Calculations on a Si atom occupying an O lattice site (SiO) in alpha-titanium(III) oxide (sublattice concentration 1/24) with r²SCAN yield a length of lattice vector a of 5.122 angstrom, a c of 14.04 angstrom, a mean dopant-site bond length (CN = 4) of 2.298 angstrom and a volumetric strain based on volume per atom of 3.116 %.